Simulation summary

Tl2InWO3F3 (R3)
functional: PET-OMat-S (machine-learned potential)
remark: doubtful: the cell and its end members may not have kept one structure
formation energy referenced to the R3 phases of Tl3WO3F3 and In3WO3F3: -4.277 meV per atom